Computed values

Crystal & Symmetry & Method & Volume per atom [Å^3/atom] \\
\hline
Ti3W3Al2C4 & P-3m1 & PET-MAD-S 1.6 (machine-learned potential) & 12 \\